Calculated properties

crystal & space group & system & theory & remark & result \\
\hline
amorphous InGaZnO_x (In/Ga/Zn molar ratio 2/2/1) & - & In atom (bonded to 5 O; to 6 O without the defect; 3.83 Å from the defect) at interstitial H (charge -1; as H on metal; nearest metals Ga at 1.6 Å, In at 1.9 Å, Ga at 2.7 Å, Zn at 3.1 Å and Ga at 3.2 Å) & HSE06 on r2SCAN geometries & such values missed their lab check, which had only other elements; a learned potential made the glass; usually not the lowest form at this charge & quadrupole coupling C_Q of ¹¹⁵In -132 MHz \\
free pair of neutral silicon and bismuth atoms & - & lowest-energy state found, classical scattering from the repulsive branch, Bi incident on Si at rest, as a function of laboratory energy & scalar-relativistic r2SCAN & not checked against measurements & nuclear stopping cross section (at 844 eV) 770 eV Å²; nuclear stopping cross section (at 2532 eV) 1410 eV Å²; nuclear stopping cross section (at 8441 eV) 2500 eV Å²; nuclear stopping cross section (at 25323 eV) 3740 eV Å² \\
non-crystalline InGaZnO4 & - & Zn atom (neighbours O at 2.00, 2.01, 2.03, 2.03 and 2.17 Å; nearest metal In at 3.04 Å; 2.41 Å from the defect) at interstitial H (charge +1; as a hydroxyl; nearest metals Zn at 2.3 Å, Zn at 2.4 Å, Zn at 2.5 Å, In at 2.5 Å and In at 2.7 Å) & r2SCAN ΔSCF & not checked against measurements; a learned potential made the glass; without the cell's charged background, about 0.2 eV higher per unit of positive charge & core-level Zn 2p binding-energy shift (relative to its element's mean in the defect-free film) -0.20 eV \\
a-Si3N4 slab terminated by NH2 (4.3 nm⁻²) and NH (4.3 nm⁻²) & - & RuO4 adsorbed on a full inhibitor layer of butanoic acid (bound by nPrCOOH + NH2* → C4H7O2* + NH3; 4.3 per nm²), less one molecule per cell,, surface cell area 1.16 nm² & rev-vdW-DF2//r2SCAN+rVV10 & not checked against measurements; one patch of a glass that a learned potential made; the slab has a lower form & molecular adsorption energy (negative if bound) -0.39 eV \\
Pca2₁ HfO2 with 6.25% Ce on the cation sites & - & Hf30Ce2O64 SQS (one configuration), (001) film, in-plane strain -2% biaxial, single domain, long axis labelled 1, polarization axis labelled 3 with its sense taken from the fluorite parent & r2SCAN+rVV10 & not checked against measurements & elastic constant C44 99 GPa; elastic constant C55 105 GPa; elastic constant C66 152 GPa \\
H⁻ formation from gaseous GeH3Br by electron-induced ion-pair dissociation, leaving GeH2Br⁺ & - & - & PBE0-D3(BJ)//ωB97X-D3(BJ) & not checked against measurements & thermochemical threshold energy at 0 K 10.65 eV \\
gallium nitride & P6_3mc, No. 186 & I3 (T2) stacking fault on (0001) & PBEsol on r2SCAN geometries & - & step in an electron's potential energy across the fault (going towards the cation face) -0.174 eV \\
hydroxylated (-111) surface of monoclinic ZrO2, with 4.5 bridging OH groups per nm² & - & reaction [C2H3O2]* + Ru(tmm)(CO)3 → [C2H3O2]Ru(tmm)(CO)2* + CO (Ru(tmm)(CO)3 = tricarbonyl(trimethylenemethane)ruthenium) at a full inhibitor layer of acetic acid (bound by AcOH + OH* → C2H3O2* + H2O; 4.5 per nm²), surface cell area 1.33 nm² & r2SCAN+rVV10 & - & reacting Ru-O distance at the transition state 2.69 Å; reacting Ru-C distance at the transition state 2.85 Å \\
one gold atom on free-standing monolayer 1H-MoTe2 with one molybdenum vacancy & - & - & HSE06+rVV10 on r2SCAN+rVV10 geometries & not checked against measurements; leaving the opening costs more & barrier to pass through the sheet from its deepest site 2.80 eV \\
monoclinic ZrO2, space group P21/c, with Ce substituted on 6.25% of the cation sublattice & - & stress-free, Zr30Ce2O64 SQS supercell, one configuration & r2SCAN & not checked against measurements & energy relative to the polar Pca21 phase -36.8 meV per formula unit \\
SiO2 & P3121 & α-quartz structure, in tension along [10-10], other stresses relaxed & r2SCAN & - & transverse strain (perpendicular to the load and to [-12-10], at 12.5% tensile strain) -5.1 %; transverse strain (perpendicular to the load and to [-12-10], at 15% tensile strain) -6.6 %; transverse strain (perpendicular to the load and to [-12-10], at 17.5% tensile strain) -8.1 %; transverse strain (perpendicular to the load and to [-12-10], at 20% tensile strain) -9.6 %; transverse strain (perpendicular to the load and to [-12-10], at 22.5% tensile strain) -11.1 %; transverse strain (perpendicular to the load and to [-12-10], at 25% tensile strain) -12.5 % \\
a-Al2O3 with a surface OH coverage of 7.2 per nm² & - & reaction Si(nBu)(OH)3 → C4H11O3Si* + H* (by O-H scission; Si(nBu)(OH)3 = butyltrihydroxysilane), surface cell area 1.11 nm² & r2SCAN+rVV10 & one patch of a glass that a learned potential made; the slab has a lower form & length of the new H-O bond in the product 0.99 Å; length of the new O-Al bond in the product 1.76 Å \\
Si(111) whose top-layer Si atoms each carry one H & - & etch step Cl(g) → Cl (on the site's own Si), with the surface's Si-Si (the named bond) parted (the first reaction of Cl• near the Si-Si back bond of (*Si)2SiCl2; once the site has reacted with 1 HCl), 1.15 nm² supercell & HSE06-D3(BJ)//r2SCAN+rVV10 & this method missed its lab check on barriers; a barrierless path may exist; another bond may react more easily; its electronic state is in doubt; semilocal DFT tends to lower or remove radicals' barriers; the etchant has already bound at the start; the path was followed in a higher electronic state; the saddle covers only part of the step; the saddle may be that of another motion & reverse barrier 0.87 eV \\
third transition state for Ge–Si bond cleavage in GeH(OH)2-SiH3 (SiGe cluster model) by HF in water & - & 3 further explicit waters, etchant at 1 mol/L, associative path; at this point: 2 H transfers & B3LYP-D4/C-PCM & - & Ge-Si distance (bond to the leaving group) 4.221 Å; magnitude of the imaginary frequency 530 cm-1 \\
gas-phase ion-pair formation e⁻ + CoCp(CO)(N2) → CoCp(CO)⁻ + N2⁺ + e⁻ & - & - & B2GP-PLYP-D3(BJ)//ωB97X-D3(BJ) & not checked against measurements; the double hybrid and the other functionals disagree; a ground state's spin is unsure & thermochemical threshold energy at 0 K 16.30 eV \\
cobalt monosilicide & P2_13, No. 198 & free-standing 1.31 nm thick (100) film, slab of 24 atomic layers ending in Co/Si on each side, both truncated 0.87 Å above the next Co/Si plane, 300 K, current flow along the in-plane <100> axis of lower conductance & r2SCAN & not checked against measurements; magnetic here, unlike the bulk, perhaps spuriously; functionals differ widely on its moments & ballistic conductance per width (Fermi level shifted by -0.2 eV) 3.50 G₀/nm; ballistic conductance per width (Fermi level shifted by -0.1 eV) 3.03 G₀/nm; ballistic conductance per width (Fermi level shifted by +0.1 eV) 2.45 G₀/nm; ballistic conductance per width (Fermi level shifted by +0.2 eV) 2.65 G₀/nm \\
Pca2₁ HfO2 with 6.25% Ti on the cation sites & - & -1% biaxial strain relative to the polar phase's (111) plane, lowest-energy orientation for this phase, one Hf30Ti2O64 SQS cell & PBEsol & not checked against measurements & shortest edge of the pseudocubic cell 4.978 Å; middle edge of the pseudocubic cell 5.009 Å; longest edge of the pseudocubic cell 5.196 Å \\
theta-phase CuAl2, (112)[1-10] symmetric tilt GB, Ti on Cu site & - & one Cu atom replaced by solute per 0.83 nm² of GB, 0.2 Å from the boundary plane & r2SCAN & not checked against measurements & segregation energy from a substitutional site in bulk CuAl2 (negative if bound) -0.76 eV \\
solid In(py)Br3 & - & molecular lattice, primitive orthorhombic, sp. gr. Pbca, Z = 8 & rev-vdW-DF2 & this method missed its lab check on differences between like compounds; melting and decomposition are ignored; this method overstates metal-organics' vapor pressures, on average over tenfold; the crystal's structure is less sure, from a coarse mesh; a very soft mode may overstate the entropy and pressure; this functional's sublimation energies depend on the pseudopotentials & log10 of the vapor pressure in Pa (25 °C) -3.9; log10 of the vapor pressure in Pa (100 °C) 0.0; log10 of the vapor pressure in Pa (150 °C) 1.8; log10 of the vapor pressure in Pa (200 °C) 3.3; sublimation temperature at a vapor pressure of 1 Torr 432 K \\
CH2OH* → CH2* + OH* over the Si-terminated (011) facet of PtSi (b < a < c) & - & - & harmonic transition-state theory on optB88-vdW//rev-vdW-DF2 & the same calculation in rev-vdW-DF2 missed its lab check on barriers & log10 of the forward rate constant in s⁻¹ (200 °C) 6.3; log10 of the forward rate constant in s⁻¹ (300 °C) 7.4; log10 of the forward rate constant in s⁻¹ (400 °C) 8.1; log10 of the backward rate constant in s⁻¹ (300 °C, per site at unit coverages) -2.2 \\
WSi2 film grown by thermal ALD from sequential W(CO)6 and SiH2I2 exposures, in that order, on Si-terminated tetragonal-phase WSi2(112) & - & doses: 10 Pa for 2 s then 100 Pa for 10 s, with 5 s purges & a mean-field microkinetic model on r2SCAN+rVV10//rev-vdW-DF2 (worse than guessing on published processes) & this model missed its lab check; growth from the precursor alone may be false; the model has no sink for the precursor's carbon, so any that stays limits growth; saturation is unsure, as dense layers rebuild the surface; no growth of WSi2, with solid C favoured; that may be false, as this functional puts deposition too far uphill & net Si growth per cycle (100 °C) 0.00 atoms/nm²; net W growth per cycle (100 °C) 0.00 atoms/nm² \\
free pair of neutral chlorine and cesium atoms & - & lowest potential curve found, separated-atom asymptote set to zero & scalar-relativistic r2SCAN & not checked against measurements & interaction energy (2 Å apart) 1.496 eV; interaction energy (2.2 Å apart) -1.783 eV; interaction energy (2.4 Å apart) -3.485 eV \\
gas-phase dissociative ionization e⁻ + Ir(Me-amd)(CO)2 → Ir(CO)2⁺ + Me-amd + 2 e⁻ & - & Me-amd: N,N'-dimethylacetamidinato & r2SCAN-D4//ωB97X-D3(BJ) & not checked against measurements; a ground state's spin is unsure & thermochemical threshold energy at 0 K 12.86 eV \\
interstitial hydrogen in amorphous indium gallium zinc oxide (In:Ga:Zn = 3:2:1) & - & site mean & HSE06 (relaxed in HSE06) & a learned potential made the glass; not checked against measurements; the RPA puts such levels lower in energy; some of its traps are shallow in r2SCAN, and may ionise in a larger cell & transition level below conduction band (+1/-1) -0.74 eV; transition level below conduction band (+1/-1, after any downhill hop at each charge) -0.74 eV \\
La1 Sn1 & Cmcm, No. 63 & structure optimized with r2SCAN, axes chosen so that b > a > c & r2SCAN & - & ballistic conductance per area (across the (001) plane) 0.523 ×10¹⁵ S/m²; ballistic conductance per area (across the (100) plane) 0.151 ×10¹⁵ S/m²; ballistic conductance per area (across the (010) plane) 0.245 ×10¹⁵ S/m²; ballistic conductance per area (across the (110) plane) 0.166 ×10¹⁵ S/m²; ballistic conductance per area (across the (101) plane) 0.392 ×10¹⁵ S/m²; ballistic conductance per area (across the (011) plane) 0.493 ×10¹⁵ S/m² \\
gas-phase reaction [Ge(NMe2)2]2 → 2 Ge(NMe2)2 & - & - & a collision-limit estimate on r2SCAN-D4//PBE0-D3(BJ) & not checked against measurements; at the collision or kT/h limit & log10 of an upper bound on the high-pressure rate constant in s⁻¹ (400 °C) 13.1 \\
reaction WH2Cp2* → WH2(cyclo[CCHCHCHCH])(Cp)* + H* on W(110) & - & - & r2SCAN+rVV10//rev-vdW-DF2 & the same calculation in rev-vdW-DF2 missed its lab check; it probably has a faster way to split & activation barrier from the adsorbed reactant 0.83 eV; energy of the transition state relative to the gas-phase reactant -4.70 eV \\
Cr single atom on divacancy-defective freestanding h-BN monolayer & - & - & r2SCAN+rVV10 & not checked against measurements; leaving the opening costs more & barrier to pass through the sheet from where it lands 0.17 eV \\
gas-phase dissociative electron attachment e⁻ + SiH2Me → SiH2⁻ + CH3 & - & - & B2GP-PLYP-D3(BJ)//ωB97X-D3(BJ) & not checked against measurements & thermochemical threshold energy at 0 K 1.75 eV \\
Y2B3C2 & Cmmm & r2SCAN structure, axes a < c < b & HSE06 + Boltzmann transport with a constant relaxation time & the same calculation in r2SCAN missed its lab check on Hall coefficients for a constant mean free path; a component's sign depends on the scattering that is assumed & ordinary weak-field Hall coefficient at 295 K (negative if electron-like) (field along a) 0.278 ×10⁻¹⁰ m³/C; ordinary weak-field Hall coefficient at 295 K (negative if electron-like) (field along b) -0.531 ×10⁻¹⁰ m³/C; ordinary weak-field Hall coefficient at 295 K (negative if electron-like) (field along c) 5.26 ×10⁻¹⁰ m³/C; ordinary weak-field Hall coefficient at 295 K (negative if electron-like) (averaged over directions) 1.67 ×10⁻¹⁰ m³/C \\
S_Si substitutional defect at the Σ11 (113) symmetric [1-10]-tilt grain boundary in fluorite NiSi2 & - & one segregated atom for every 0.72 nm² of boundary & PBEsol & not checked against measurements & Rice-Wang change in the work of separation per solute atom (negative if embrittling) (solute at its most stable site on either fracture surface) -0.57 eV \\
bond cleavage in N2H4* to yield NH2NH* and H* on Rh(111) with an acetylacetonate adlayer of 1.9 ligands nm⁻² & - & 1.57 nm² cell, acac: acetylacetonate & harmonic transition-state theory on r2SCAN+rVV10//rev-vdW-DF2 & the same calculation in rev-vdW-DF2 missed its lab check on clean surfaces' barriers; the barrier may be too high, as the path starts above the reactants' lowest state; any barrier to entering the layer is left out; the slab's lower magnetic state isn't used & log10 of the reaction probability per collision from the gas (300 °C, if the layer doesn't block it) 0.0 \\